DFT results

DFT-PBE gives the (11-20) facet of rhombohedral ordered GeS$_{0.5}$Te$_{0.5}$ (R3m) (8.0 Å thick) a calculated band gap of 0.8 eV. WC gives the (100) facet of monoclinic Sr$_2$InSbN$_4$ (C2/m) (5.8 Å thick) a calculated band gap of 0.0 eV. HSE06@PBE predicts that Cd2SnO4 (Pbam) has a calculated band gap of 2.0 eV. DFT-r2SCAN gives strontiofluorite (SrF$_2$) a calculated band gap of 7.6 eV.